Calculated properties

1. reaction Ru(C2H5)Cp(CO)2* → RuCp(CO)2* + C2H5* on Ru(0001) precovered with 10.1 O per nm², 1.59 nm² surface supercell: harmonic transition-state theory on r2SCAN+rVV10//rev-vdW-DF2 (remark: the same calculation in rev-vdW-DF2 missed its lab check on clean surfaces' barriers; any barrier to entering the layer is left out; may be too fast, as any rise to the separated fragments isn't counted) log10 of the reaction probability per collision from the gas (300 °C, if the layer doesn't block it) -1.1
2. reaction Mo(C6H6)2* → Mo(cyclo[CCHCHCHCHCH])(C6H6)* + H* on Mo(110) precovered with 9.1 NH per nm², 1.75 nm² surface supercell: harmonic transition-state theory on optB88-vdW//rev-vdW-DF2 (remark: the same calculation in rev-vdW-DF2 missed its lab check on clean surfaces' barriers; the barrier may be too high, as the path starts above the reactants' lowest state; the layer rearranges into a higher form than its reference, and a lower one may exist; any barrier to entering the layer is left out; may be too fast, as any rise to the separated fragments isn't counted) log10 of the reaction probability per collision from the gas (300 °C, if the layer doesn't block it) -0.1
3. N2H4* → NH2NH* + H* on Ir(111) at a MeCp precoverage of 1.2 nm⁻², 1.61 nm² surface supercell: harmonic transition-state theory on optB88-vdW//rev-vdW-DF2 (remark: the same calculation in rev-vdW-DF2 missed its lab check on clean surfaces' barriers; any barrier to entering the layer is left out) log10 of the reaction probability per collision from the gas (300 °C, if the layer doesn't block it) 0.0
4. breakup of surface-bound HCOOH into adsorbed HCO and OH fragments on the (111) face of rhodium already carrying 3.0 CH2CHCH2 per square nanometer, 1.01 nm² surface supercell: harmonic transition-state theory on r2SCAN+rVV10//rev-vdW-DF2 (remark: the same calculation in rev-vdW-DF2 missed its lab check on clean surfaces' barriers; any barrier to entering the layer is left out; the slab's lower magnetic state isn't used) log10 of the reaction probability per collision from the gas (300 °C, if the layer doesn't block it) -0.1
5. the reaction HI* → H* + I* on Si-terminated tetragonal MoSi2(112) precovered with 14.5 O per nm², 1.24 nm² cell: harmonic transition-state theory on RPBE//rev-vdW-DF2 (remark: the layer has a lower arrangement that the search missed; the surface itself rearranges; may include a further rebuilding of the surface; any barrier to entering the layer is left out) log10 of the reaction probability per collision from the gas (300 °C, if the layer doesn't block it) -2.5
6. reaction Al(CH3)3* → Al(CH3)2* + CH3* on Al/Ni-terminated NiAl(110) precovered with 3.7 (Cp) per nm², 1.64 nm² surface supercell: harmonic transition-state theory on rev-vdW-DF2 (remark: this method missed its lab check on clean surfaces' barriers; the barrier may be too high, as the path starts above the reactants' lowest state; the saddle has no imaginary mode on a rigid slab; the saddle is mainly another motion than the bond's breaking; may be too fast, as any rise to the separated fragments isn't counted) log10 of the reaction probability per collision from the gas (300 °C, if the layer doesn't block it) -12.7